Calculated properties

compound & symmetry & case & theory & remark & result \\
\hline
cadmium orthosilicate & I4/mmm, tetragonal & cell parameters taken from Ca$_{2}$SiO$_{4}$ & HSE06 & - & calculated E$_{g}$^dir 3.485 eV \\
CsNiBr3 & P63/mmc & - & mBEEF & - & net magnetization 0.40 Bohr magnetons per atom \\
CdInAsS & R3m, rhombohedral & - & SOGGA & without LO-TO splitting & highest phonon wavenumber at q = 0 (without LO–TO splitting) 274 cm-1 \\
MoVGaC & P-3m1, trigonal & - & PBEsol & - & density of states N(E) averaged over approximately E$_{F}$ ± 0.2 eV 0.492 states/eV per atom; G$_{H}$ 115.5 GPa; E$_{Hill}$ 289.4 GPa; elastic constant C$_{11}$ 316.7 GPa; elastic constant C$_{12}$ 80.18 GPa; elastic constant C$_{13}$ 164.7 GPa \\
copper(II) titanate & P-1, triclinic & - & r2SCAN & - & net magnetization 0.00 Bohr magnetons per atom \\
HfZr$_{2}$S$_{3}$Se$_{3}$ & Cm, monoclinic & - & r²SCAN+rVV10 & doubtful & average electron effective mass 0.61 m_0 \\
Mg$_{6}$Co$_{2}$Ag & P-3m1, trigonal & - & r2SCAN & - & density of states N(E) averaged over approximately E$_{F}$ ± 0.2 eV 0.380 states/eV per atom; near-E$_{F}$ spin polarization -24.51 %; G$_{H}$ 32.49 GPa; E$_{Hill}$ 81.39 GPa; elastic constant C$_{11}$ 113.3 GPa; elastic constant C$_{12}$ 33.09 GPa \\
LiSmS$_{2}$ & R-3m, rhombohedral & - & PBEsol & - & length of lattice vector a 3.963 Å; c-axis length 17.96 Å; ρ 4.514 g cm⁻³; mean nearest-neighbor separation 2.726 Å \\